First-principles data

formula & symmetry & theory & bulk modulus B0 [GPa] \\
\hline
Fe₂MnSi & P4/mmm, No. 123 & r²SCAN & 191 \\